When a Ge dangling bond (backed by three Ge) near the interface of GeO2 on Ge(001) (1.5 Å into the Ge from interface 2, total charge 0, reaction: Ge• + H2O → Ge-OH + H) is calculated with RPBE (remark: one path at one site in one model; the end is hardly a minimum; the climb out of an intermediate well exceeds this barrier; more than one step, with one saddle converged; no saddle lies above both ends; not checked against measurements), the reverse barrier is 0.00 eV.

We ran r2SCAN on an NbOI2-type monolayer of NbOBr2 (at -1% biaxial strain, relaxed from a polar start) (remark: not checked against measurements) and found that its metal-oxygen chain-axis lattice constant is 3.846 Å, its lattice constant along the halogen-bridged axis is 6.963 Å, its height difference h between the uppermost and lowermost atomic planes is 4.22 Å, its ΔdM–M, long minus short metal–metal distance across the halogen bridges is 0.984 Å, its in-plane 2D electric polarization is 108 pC/m and its Z_eff per metal atom over its polar displacement is 10.0 e.

We ran PBEsol on Zn-Sn co-doped h-BN-like GaN (4.17% Zn, 4.17% Sn of cation sites), constrained to be planar (unstressed, disorder represented by a single Ga44Zn2Sn2N48 quasirandom cell) (remark: not checked against measurements) and found that its a is 3.322 Å and its unit-cell edge c is 4.752 Å.

When a Ga atom (bonded to 5 O; to 4 O without the defect; 2.98 Å from the defect) at interstitial H (charge -1; as a hydroxyl; nearest metals Ga at 2.4 Å, In at 2.7 Å, Ga at 2.8 Å, Ga at 3.0 Å and Ga at 3.0 Å) in amorphous mixed oxide of indium, gallium and zinc in the atomic proportions 3:2:1 is calculated with r2SCAN (remark: not checked against measurements; a learned potential made the glass; metals trap two of the electrons, and in HSE06 such forms are almost never as stable as charge +1; without the cell's charged background, about 0.2 eV higher per unit of positive charge; with the core hole its sign may differ), the initial-state Ga 1s binding energy relative to the average for gallium in the defect-free film is 0.04 eV and the initial-state Ga 1s core-level binding energy shift relative to the same atom in the defect-free structure is -0.23 eV.